| formula | system | theory | remark | result |
|---|---|---|---|---|
| AlN:C (P63mc, [C] = 1.3×10²¹ cm⁻³, 2.78% of Al sites) | periodic neutral dopants, r2SCAN lattice of the undoped material, dopant site symmetry m, SOC not included | HSE06 on r²SCAN geometries | not checked against measurements | shift of the valence band edge on doping (aligned at the host's cores) 0.026 eV; spectral weight kept by the valence band edge 84 %; share of the valence band edge on C 0.1 %; spin splitting of the valence band edge (minority minus majority) 0.004 eV |
| hydroxylated monoclinic HfO2(-111), with 2.3 terminal OH and 2.3 bridging OH per nm² | band of the bend of OH bonded to two Hf (the 2nd highest in wavenumber of 3 such; one mode per cell) at the reacting site before the step O-H* + O-HfCl3* → (O)2HfCl2* + HCl (earlier: HfCl4 binds at O-H and loses Cl as HCl), 1.3 nm² cell | rev-vdW-DF2 | not checked against measurements | infrared intensity (per cell, field normal to the surface) 14 km/mol |